Calculated properties

[DD-RSH-CAM] Na2CaZrSi2O7F2 in P21/c, O vacancy, site 4e at 0.13 0.52 0.23 (remark: further charges may be stable): ε(2+/0) − Ev = 5.61 eV, Ec − ε(2+/0) = 3.87 eV
[r²SCAN with HSE06 band edges] half-Heusler ScAuSn in F-43m, hydrogen interstitial defect (H_i): ε(1+/0) − Ev = 0.02 eV, Ec − ε(1+/0) = 0.29 eV, ε(0/1−) − Ev = 0.03 eV, Ec − ε(0/1−) = 0.28 eV
[hybrid DFT (HSE06)] α-quartz SiO2, magnesium-arsenic pair (Mg_Si–As_Si) (remark: As_Si–Mg_Si(-3) has rearranged away from the named sites; the host may rearrange around As_Si–Mg_Si(-3); As_Si–Mg_Si(-3) may not be converged): ε(1−/3−) − Ev = 6.45 eV, Ec − ε(1−/3−) = 1.33 eV
[r²SCAN with HSE06 band edges] O4 V1 Y1 in Cmcm, magnesium-on-yttrium substitution (Mg_Y): ε(1+/0) − Ev = 0.98 eV, Ec − ε(1+/0) = 3.90 eV, ε(0/1−) − Ev = 1.09 eV, Ec − ε(0/1−) = 3.79 eV
[r²SCAN with HSE06 band edges] Cu10 S13 Te4 in Cm, copper self-interstitial (Cu_i): ε(1+/0) − Ev = 0.98 eV, Ec − ε(1+/0) = 0.27 eV, ε(0/1−) − Ev = 1.06 eV, Ec − ε(0/1−) = 0.19 eV
[r²SCAN with HSE06 band edges] Al1 B1 Ba1 F2 O3 in P-62c, potassium-on-barium substitution (K_Ba) (remark: further charges may be stable): ε(0/1−) − Ev = 1.73 eV, Ec − ε(0/1−) = 6.58 eV
[r²SCAN with HSE06 band edges] Ag1 Sc1 Se2 in P-3m1, magnesium-on-scandium substitution (Mg_Sc): ε(0/1−) − Ev = 0.01 eV, Ec − ε(0/1−) = 1.51 eV
[hybrid DFT (HSE06)] β-Y2Si2O7 in C2/m, P on Si's site: ε(1+/1−) − Ev = 5.39 eV, Ec − ε(1+/1−) = 1.21 eV
[r²SCAN with HSE06 band edges] Ba3Sn2 in P43212, B on Sn's site: ε(1+/0) − Ev = 0.34 eV, Ec − ε(1+/0) = 0.41 eV, ε(0/1−) − Ev = 0.58 eV, Ec − ε(0/1−) = 0.17 eV
[PBE0] alpha-Al2O3 in R-3c, C on Al's site next to Mg on Al's site (remark: C_Al–Mg_Al(-4) has rearranged away from the named sites; the host may rearrange around C_Al–Mg_Al(-4); C_Al–Mg_Al(-4) may not be converged): ε(2−/4−) − Ev = 6.83 eV
[r²SCAN with HSE06 band edges] wurtzite BeTe in P63mc, F on Te's site: ε(1+/0) − Ev = 1.78 eV, Ec − ε(1+/0) = 1.13 eV, ε(0/1−) − Ev = 1.84 eV, Ec − ε(0/1−) = 1.08 eV
[r²SCAN with HSE06 band edges] CaV2O6 in C2/m, Li on Ca's site (remark: further charges may be stable): ε(0/1−) − Ev = 1.06 eV, Ec − ε(0/1−) = 3.45 eV
[r²SCAN+rVV10 with HSE06 band edges] Ba3 P2 Se8 in P2_1/c, bromine-on-selenium substitution (Br_Se), 4e (0.12, 0.55, 0.15): ε(1+/0) − Ev = 1.08 eV, Ec − ε(1+/0) = 0.95 eV, ε(0/1−) − Ev = 1.19 eV, Ec − ε(0/1−) = 0.84 eV
[PBE0] β-Si3N4 in P63/m, B on Si's site next to Si on N's site (remark: B_Si–Si_N(0) can rearrange into a lower defect; B_Si–Si_N(-2) can rearrange into a lower defect; B_Si–Si_N can rearrange into a lower defect): ε(0/2−) − Ev = 4.37 eV
[hybrid DFT (HSE06)] Ca1 O4 Y2 in Cmcm, yttrium antisite on the calcium site (Y_Ca) (remark: further charges may be stable): ε(1+/0) − Ev = 4.70 eV, Ec − ε(1+/0) = 0.02 eV
[hybrid DFT (HSE06)] 21R-SiC, hydrogen interstitial defect (H_i): ε(1+/1−) − Ev = 1.83 eV, Ec − ε(1+/1−) = 0.91 eV
[hybrid DFT (HSE06)] As2 O1 Sr4 in I4/mmm, hydrogen interstitial defect (H_i): ε(1+/1−) − Ev = 0.94 eV, Ec − ε(1+/1−) = 0.89 eV
[r²SCAN+rVV10 with HSE06 band edges] P1 S1 Se3 Y1 in P-1, nitrogen-on-selenium substitution (N_Se), Wyckoff site 2i, x = 0.12, y = 0.53, z = 0.77: ε(0/1−) − Ev = 0.80 eV, Ec − ε(0/1−) = 1.34 eV
[r²SCAN with HSE06 band edges] Ge5 Si11 in Cm, gallium-on-germanium substitution (Ga_Ge), at (0.87, 0, 0.06), Wyckoff 2a: ε(0/1−) − Ev = 0.02 eV, Ec − ε(0/1−) = 1.03 eV
[r²SCAN+rVV10 with HSE06 band edges] Sr5SeS4 in C2/m, interstitial H: ε(1+/1−) − Ev = 1.99 eV, Ec − ε(1+/1−) = 1.30 eV
[hybrid DFT (HSE06)] monoclinic ZrO2 in P2_1/c, nitrogen-magnesium pair (N_O–Mg_Zr): ε(0/3−) − Ev = 2.52 eV, Ec − ε(0/3−) = 2.68 eV
[hybrid DFT (HSE06)] B2 Ba2 Ca1 O6 in C2/m, beryllium-on-boron substitution (Be_B) (remark: further charges may be stable): ε(1+/0) − Ev = 0.56 eV, Ec − ε(1+/0) = 5.34 eV, ε(0/1−) − Ev = 1.03 eV, Ec − ε(0/1−) = 4.87 eV
[r²SCAN with HSE06 band edges] Bi1 O6 Sb1 Sn1 in P312, missing antimony atom (v_Sb) (remark: further charges may be stable): ε(0/1−) − Ev = 0.75 eV, Ec − ε(0/1−) = 2.70 eV, ε(1−/2−) − Ev = 1.00 eV, Ec − ε(1−/2−) = 2.45 eV, ε(2−/3−) − Ev = 1.13 eV, Ec − ε(2−/3−) = 2.32 eV
[hybrid DFT (HSE06)] Ga2 Ge1 Na2 O6 in C2/m, nitrogen-on-oxygen substitution (N_O), Wyckoff site 4i, x = 0.25, y = 0, z = 0.31: ε(1+/0) − Ev = 0.92 eV, Ec − ε(1+/0) = 4.23 eV, ε(0/1−) − Ev = 2.21 eV, Ec − ε(0/1−) = 2.94 eV